Computed values

With SCAN+rVV10, we obtain for the tetragonal ScPt2In (110) surface (P4/mmm, tetragonal) (thickness t = 17.0 Å) (remark: doubtful: it includes the strain energy of another functional's geometry) an E_surf of 1.16 J m⁻².
Calculations on the trigonal K2Hg2AsSb (11-20) surface (P3m1, trigonal) (thickness t = 7.0 Å) with r2SCAN+D4 yield an E_surf of 0.42 J m⁻².
With optPBE-vdW, we obtain for the monoclinic TaMo10 (110) surface (C2/m, monoclinic) (thickness t = 12.4 Å) (remark: doubtful: it includes the strain energy of another functional's geometry) an E_surf of 3.14 J m⁻².
Calculations on the orthorhombic CrPt5 (010) surface (Cmmm, orthorhombic) (thickness t = 11.7 Å) with PBEsol yield an E_surf of 1.99 J m⁻².